hydroxylated wurtzite ZnO(0001), with 5.6 bridging OH per nm², reaction O-[C3H9Si]* + HfCl4 → O-HfCl3* + [C3H9Si]Cl at a full inhibitor layer of (dimethylamino)trimethylsilane (bound by SiMe3(NMe2) + H* → SiC3H9* + C2H7N; 2.8 per nm²), 1.44 nm² cell, gas at 10 Pa by transition-state theory on ωB97M-V//r²SCAN+rVV10 (remark: not checked against measurements; from a constrained structure, not a true saddle; the polar slab has an unscreened field; the top may be a constrained point on the way into the layer; with estimated vibrations) => Arrhenius activation energy for reaction from the adsorbed state (250 °C) 0.49 eV, log10[k(250 °C)/s⁻¹] for the adsorbed precursor state reacting 7.4, log10 of the reaction probability at 250 °C -6.6
pristine TiN(100), reaction RuO4 → RuO3* + O* at a full inhibitor layer of benzaldehyde (bound by benzaldehyde → benzaldehyde*; 2.2 per nm²), less one molecule per cell,, lateral cell area: 1.78 nm² by r²SCAN+rVV10 (remark: not checked against measurements; its electronic state is in doubt; other bonds change too) => energy change of reaction from isolated reactants to adsorbed products -8.66 eV
bare Cu(111), (cyclopentadienyl)tris(dimethylamido)hafnium adsorbed on a full inhibitor layer of butyltrihydroxysilane (bound by Si(nBu)(OH)3 → SiC4H11O3* + ½ H2; 5.4 per nm²), less one molecule per cell,, 1.48 nm² cell by rev-vdW-DF2//r²SCAN+rVV10 (remark: not checked against measurements; the reference layer relaxed to a lower form) => adsorption energy for molecular (undissociated) adsorption, negative if favourable -0.50 eV
bare Mo(110) surface, reaction InCp → C5H4In* + H* (by C-H scission; InCp = (cyclopentadienyl)indium) at a full inhibitor layer of aniline (bound by aniline → C6H6N* + ½ H2; 2.6 per nm²), lateral cell area: 1.54 nm² by optB88-vdW//r²SCAN+rVV10 (remark: not checked against measurements; an unconfirmed saddle; the inhibitors move aside, over an unknown barrier) => ETS relative to the separated reactants 1.28 eV, activation barrier from the adsorbed state 1.91 eV, ΔETS, inhibited minus uninhibited surface, each at its best site 3.10 eV
θ-TaN(0001), with a full layer of NH in the places of the next N, reaction N-H* + MoO2Cl2 → N-MoO2Cl* + HCl, 0.89 nm² cell, gas at 10 Pa by transition-state theory on r²SCAN+rVV10 (remark: this method missed its lab check on sticking probabilities; a structure isn't fully relaxed; its electronic state is in doubt; with estimated vibrations) => log10(k_−1/s⁻¹) for the reverse step at 250 °C -1.5
bare W(110), reaction Al(iBu)3 → C12H26Al* + H* (by C-H scission; Al(iBu)3 = triisobutylaluminium) at a full inhibitor layer of butanethiol (bound by BuSH → C4H9S* + ½ H2; 6.1 per nm²), 1.48 nm² cell, gas at 10 Pa by transition-state theory on optB88-vdW//r²SCAN+rVV10 (remark: not checked against measurements; from a constrained structure, not a true saddle; the final products' energy is unknown; with estimated vibrations) => lg(r_net / s⁻¹) per site, competing pathways excluded, T = 150 °C -56.9, lg(r_net / s⁻¹) per site, competing pathways excluded, T = 250 °C -46.8, lg(r_net / s⁻¹) per site, competing pathways excluded, T = 350 °C -39.8
Si(100)-(2×1), with one H on each dimer atom, carrying the product of Ru(chd)(CO)3 → Ru(chd)(CO)2* + CO, reaction RuH(chd)(CO)2* + H2 → RuH(chd)(CO)(H2)* + CO, 1.18 nm² cell by r²SCAN+rVV10 (remark: not checked against measurements; an unconfirmed saddle; other bonds change too; the saddle may be that of another motion) => activation barrier from the adsorbed state 1.78 eV, ETS relative to the separated reactants 1.72 eV
amorphous Al2O3 with 7.2 OH/nm², reaction O-H* + WOCl4 → O-WOCl3* + HCl at a full inhibitor layer of (dimethylamino)trimethylsilane (bound by SiMe3(NMe2) + H* → SiC3H9* + C2H7N; 2.7 per nm²), less one molecule per cell,, 10 Pa gas pressure, 1.11 nm² cell by transition-state theory on rev-vdW-DF2//r²SCAN+rVV10 (remark: not checked against measurements; one patch of a glass that a learned potential made; the slab has a lower form; with estimated vibrations) => lg(r_net / s⁻¹) per site, competing pathways excluded, T = 250 °C 4.1, lg(r_net / s⁻¹) per site, competing pathways excluded, T = 400 °C 3.7, lg(r_net / s⁻¹) per site, competing pathways excluded, T = 550 °C 3.1
pristine NiAl(110), reaction Hf(OtBu)4 → C16H35HfO4* + H* (by C-H scission; Hf(OtBu)4 = tetrakis(tert-butoxo)hafnium), 10 Pa gas pressure, 0.92 nm² cell by transition-state theory on r²SCAN+rVV10 (remark: this method missed its lab check on sticking probabilities; assumes that the H is carried off; crowded by its periodic images) => lg(r_net / s⁻¹) per site, competing pathways excluded, T = 150 °C 3.7, lg(r_net / s⁻¹) per site, competing pathways excluded, T = 250 °C 3.3, lg(r_net / s⁻¹) per site, competing pathways excluded, T = 350 °C 1.7, lg(r_net / s⁻¹) per site, competing pathways excluded, T = 450 °C 0.4
H-capped germanium (100)-(2×1) surface, one H on each atom of the dimers, reaction Ge-H* + MoOCl4 → Ge-MoOCl3* + HCl, lateral cell area: 1.28 nm² by HSE06-D3(BJ)//r²SCAN+rVV10 with a ωB97M-V cluster correction (remark: not checked against measurements) => energy change of reaction from isolated reactants to adsorbed products -0.93 eV, reaction energy to the fully separated products, referenced to the separated reactants -0.66 eV, ΔE_des (gaseous product) 0.27 eV
wurtzite CoO(0001) with 5.7 bridging OH per nm² (a model of cobalt's native oxide), reaction O-H* + Hf(NMe2)4 → O-Hf(NMe2)3* + HNMe2 (Hf(NMe2)4 = tetrakis(dimethylamido)hafnium) at a full inhibitor layer of (dimethylamino)trimethylsilane (bound by SiMe3(NMe2) + H* → SiC3H9* + C2H7N; 2.8 per nm²), less one molecule per cell,, 1.40 nm² cell, gas at 10 Pa by transition-state theory on HSE06-D3(BJ)//r²SCAN+rVV10 (remark: not checked against measurements; with estimated vibrations) => Arrhenius activation energy for reaction from the adsorbed state (250 °C) 0.20 eV, log10[k(250 °C)/s⁻¹] for the adsorbed precursor state reacting 11.1, log10(k_−1/s⁻¹) for the reverse step at 250 °C 5.2, log10 of the reaction probability at 250 °C -5.8
amorphous HfO2 with 6.7 OH per nm², reaction O-[C3H9Si]* + Hf(OiPr)4 → O-Hf(OiPr)3* + [C3H9Si]OiPr (Hf(OiPr)4 = tetraisopropoxohafnium) at a full inhibitor layer of (dimethylamino)trimethylsilane (bound by SiMe3(NMe2) + H* → SiC3H9* + C2H7N; 2.5 per nm²), 1.19 nm² cell by r²SCAN+rVV10 (remark: not checked against measurements; one patch of a glass that a learned potential made) => ETS relative to the separated reactants 0.08 eV, energy change of reaction from isolated reactants to adsorbed products -0.90 eV, reaction energy to the fully separated products, referenced to the separated reactants -0.56 eV
bare Pt(111), reaction MoCl5 → MoCl4* + Cl* at a full inhibitor layer of pyridine (bound by pyridine → C5H4N* + ½ H2; 4.2 per nm²), 1.67 nm² cell, gas at 10 Pa by transition-state theory on optB88-vdW//r²SCAN+rVV10 (remark: not checked against measurements; a product has no bond to the surface, and might desorb; each molecule is taken to wait as the bound ion; the adsorbed precursor is ionized, so this holds only at about one per cell; the product can fall back, so it assumes a further step that takes 1 s; with estimated vibrations) => lg(r_net / s⁻¹) per site, competing pathways excluded, T = 250 °C -9.2, lg(r_net / s⁻¹) per site, competing pathways excluded, T = 400 °C -7.3, lg(r_net / s⁻¹) per site, competing pathways excluded, T = 550 °C -6.8
bare Ru(0001), reaction C7H15F3NSi* → CH2* + C6H13F3NSi* at a full inhibitor layer of (dimethylamino)dimethyl(3,3,3-trifluoropropyl)silane (bound by SiMe2(C2H4CF3)(NMe2) → SiC7H15NF3* + ½ H2; 1.9 per nm²), 1.57 nm² cell by transition-state theory on r²SCAN+rVV10 (remark: this method missed its lab check on layers' densities and losses; faster ways of decomposing weren't searched; the product can fall back, so it assumes a further step that takes 1 s; the products may lie far above their lowest places; with estimated vibrations) => lg(r_net / s⁻¹) per site, competing pathways excluded, T = 150 °C 4.9, lg(r_net / s⁻¹) per site, competing pathways excluded, T = 250 °C 3.8, lg(r_net / s⁻¹) per site, competing pathways excluded, T = 350 °C 3.1, lg(r_net / s⁻¹) per site, competing pathways excluded, T = 450 °C 2.5
rutile SnO2(110), hydroxylated (terminal OH: 4.7 nm⁻², bridging OH: 4.7 nm⁻²), HfCl4 adsorbed, lateral cell area: 1.29 nm² by r²SCAN+rVV10 (remark: sensitive to the slab's thickness) => shortest Hf–O distance between the molecule and the surface (Hf in the molecule, O in the surface) 2.20 Å, shortest Cl–H distance between the molecule and the surface (Cl in the molecule, H in the surface) 2.04 Å, relative lengthening of the molecule's most elongated Hf-Cl bond upon adsorption 9 %, net Bader charge of the adsorbed molecule -0.05 e
amorphous WO3 with 4.1 OH per nm² (a model of tungsten's native oxide), carrying the product of O-H* + Mo(cht)(CO)3 → O-Mo(CO)3(cht·H)*, reaction Mo(CO)3(cht·H)* + H2 → MoH(CO)3* + cht·H2, 10 Pa gas pressure, 1.46 nm² cell by transition-state theory on r²SCAN+rVV10 (remark: not checked against measurements; one patch of a glass that a learned potential made; other bonds change too; the precursor's own reaction is doubtful) => EA (Arrhenius) for volatile product desorption at 250 °C 0.85 eV, log10 of the pre-exponential of the product desorption step in s⁻¹ at 250 °C 18.5, log10(k_des/s⁻¹) of the gaseous product at 250 °C 10.4
amorphous Si3N4 with 4.3 NH2 and 4.3 NH per nm², HfCl4 adsorbed on a full inhibitor layer of pinacolborane (bound by HBpin + H* → BC6H12O2* + H2; 1.7 per nm²), 1.16 nm² cell by ωB97M-V//r²SCAN+rVV10 (remark: not checked against measurements; one patch of a glass that a learned potential made; the slab has a lower form) => adsorption energy for molecular (undissociated) adsorption, negative if favourable -1.94 eV
surface product of (t-BuN)2Mo(NMe2)2 + O-H* → O-Mo(N-t-Bu)2(NMe2)* + NHMe2 on a-TiO2 with 4.1 OH sites per square nanometer, reaction Mo(NtBu)2(NMe2)* + H2 → MoH(NtBu)(NHtBu)(NMe2)* (with further changes of bonds), 10 Pa gas pressure, 1.46 nm² cell by transition-state theory on optB88-vdW//r²SCAN+rVV10 (remark: not checked against measurements; one patch of a glass that a learned potential made; other bonds change too; the precursor's own reaction is doubtful; the product can fall back, so it assumes a further step that takes 1 s; with estimated vibrations) => lg(r_net / s⁻¹) per site, competing pathways excluded, T = 150 °C -4.7, lg(r_net / s⁻¹) per site, competing pathways excluded, T = 250 °C -4.3, lg(r_net / s⁻¹) per site, competing pathways excluded, T = 350 °C -5.4, lg(r_net / s⁻¹) per site, competing pathways excluded, T = 450 °C -6.3
amorphous SiO2 with 4.1 OH/nm², reaction O-H* + MoO2Cl2 → O-MoO2Cl* + HCl at a full inhibitor layer of (dimethylamino)dimethyl(octyl)silane (bound by SiMe2(nOct)(NMe2) + H* → SiC10H23* + C2H7N; 2.8 per nm²), less one molecule per cell,, 10 Pa gas pressure, 1.45 nm² cell by transition-state theory on optB88-vdW//r²SCAN+rVV10 (remark: not checked against measurements; one patch of a glass that a learned potential made; the reference layer relaxed to a lower form; the slab has a lower form; with estimated vibrations) => lg(r_net / s⁻¹) per site, competing pathways excluded, T = 250 °C -3.2, lg(r_net / s⁻¹) per site, competing pathways excluded, T = 400 °C -2.8, lg(r_net / s⁻¹) per site, competing pathways excluded, T = 550 °C -2.5
H-terminated Ge(100)-(2×1) (one H per dimer atom) vs. a-SiO2 (4.1 OH/nm²), initial uptake of SnCl4 with no inhibitor, precursor pressure of 10 Pa by transition-state theory on HSE06-D3(BJ)//r²SCAN+rVV10 (no better than guessing on published processes) (remark: r2SCAN+rVV10 missed its lab check on sticking probabilities; first steps on ideal surfaces, not a film's selectivity; one patch of a glass that a learned potential made; the limits are for a further step that takes 1 s or no time; the slab has a lower form; this approach missed its lab check on selectivity; uptake on H-terminated Ge is rough; uptake on SiO2 may be too low) => lower limit of the log10 uptake rate ratio (H-terminated Ge/SiO2) at 250 °C -4.1, lower limit of the log10 uptake rate ratio (H-terminated Ge/SiO2) at 400 °C -2.9, upper limit at 250 °C of log10(uptake rate on H-terminated Ge / uptake rate on SiO2) -2.6, upper limit at 400 °C of log10(uptake rate on H-terminated Ge / uptake rate on SiO2) -1.8
amorphous Si2N2O slab bearing NH2 (1.7 nm⁻²), OH (3.4 nm⁻²) and NH (3.4 nm⁻²), reaction O-H* + MoCl5 → O-MoCl4* + HCl, 10 Pa gas pressure, 1.18 nm² cell by transition-state theory on optB88-vdW//r²SCAN+rVV10 (remark: r2SCAN+rVV10 missed its lab check on sticking probabilities; includes a surface proton's move; its edge-sharing tetrahedra may be unusually reactive; one patch of a glass that a learned potential made; the products lie above the transition state; the saddle may be that of another motion; the slab has a lower form) => Arrhenius activation energy for reaction from the adsorbed state (250 °C) 0.45 eV, log10[k(250 °C)/s⁻¹] for the adsorbed precursor state reacting 9.8
a-MoO3 surface (4.1 OH nm⁻²) representing the native oxide of molybdenum, reaction Ru(tmm)(CO)3 → Ru(tmm)(CO)2* + CO (Ru(tmm)(CO)3 = tricarbonyl(trimethylenemethane)ruthenium) at a full inhibitor layer of aniline (bound by aniline + OH* → C6H6N* + H2O; 2.7 per nm²), less one molecule per cell,, 10 Pa gas pressure, 1.46 nm² cell by transition-state theory on HSE06-D3(BJ)//r²SCAN+rVV10 (remark: not checked against measurements; a structure isn't fully relaxed; one patch of a glass that a learned potential made; with estimated vibrations) => EA (Arrhenius) for volatile product desorption at 250 °C 0.17 eV, log10(k_des/s⁻¹) of the gaseous product at 250 °C 12.6
hydroxylated (0001) face of hexagonal La2O3 at an areal OH density of 10.0 nm⁻², reaction MoCl5 → MoCl4* + Cl* at a full inhibitor layer of aniline (bound by aniline + OH* → C6H6N* + H2O; 3.3 per nm²), less one molecule per cell,, 10 Pa gas pressure, 1.20 nm² cell by transition-state theory on HSE06-D3(BJ)//r²SCAN+rVV10 (remark: not checked against measurements; a product has no bond to the surface, and might desorb; a surface atom is drawn up, over an unknown barrier; from a constrained structure, not a true saddle; other bonds change too; the slab has a lower form; the surface has many forms, and lower ones may exist; with estimated vibrations) => log10(k_−1/s⁻¹) for the reverse step at 400 °C 6.2
amorphous InGaZnO4 with 6.9 OH/nm², reaction Hf(OtBu)4 → Hf(OtBu)3* + OtBu* (with one of the surface's OH pulled off it and onto the Hf in the product's settled form; Hf(OtBu)4 = tetrakis(tert-butoxo)hafnium), 10 Pa gas pressure, 2.33 nm² cell by transition-state theory on optB88-vdW//r²SCAN+rVV10 (remark: r2SCAN+rVV10 missed its lab check on sticking probabilities; a lower path may exist; includes a rearrangement of the surface; one patch of a glass that a learned potential made; the adsorbed molecule has a nearly broken bond; the product can fall back, so it assumes a further step that takes 1 s; the slab has a lower form; with estimated vibrations) => lg(r_net / s⁻¹) per site, competing pathways excluded, T = 150 °C -11.5, lg(r_net / s⁻¹) per site, competing pathways excluded, T = 250 °C -9.6, lg(r_net / s⁻¹) per site, competing pathways excluded, T = 350 °C -8.2, lg(r_net / s⁻¹) per site, competing pathways excluded, T = 450 °C -7.4